Calculations on Rb3GaCr2Cl9 in P-3m1 with HSE06 yield a calculated bandgap energy of 0.0 eV.
With HSE06, we obtain for Tl2HgSiSe4 in I-42m a calculated bandgap energy of 1.3 eV.
Calculations on La7Zn3 in C2/m with r2SCAN yield a calculated bandgap energy of 0.0 eV.
Calculations on TeS7Br2 in Pnma with HSE06 yield a calculated bandgap energy of 2.9 eV.
With HSE06, we obtain for KAg2(SeO3)2 in P-1 a calculated bandgap energy of 0.9 eV.
Calculations on NaTaVO5 in C2/c with HSE06 yield a calculated bandgap energy of 2.3 eV.
With HSE06, we obtain for ordered La4Sn0.5Ge2.5 in I-4 a calculated bandgap energy of 0.0 eV.
With HSE06, we obtain for MgPt2Zn3Si2 in P3m1 a calculated bandgap energy of 0.0 eV.
With HSE06, we obtain for PmDyV2O8 in I-4m2 (remark: 4f levels left out) a calculated bandgap energy of 4.5 eV.
With HSE06, we obtain for CrRhAsO6 in P-31c a calculated bandgap energy of 0.2 eV.
With HSE06, we obtain for Y4N2Te2Se in C2/m a calculated bandgap energy of 1.1 eV.
Calculations on Li4GaBr5 in P3m1 with HSE06 yield a calculated bandgap energy of 2.9 eV.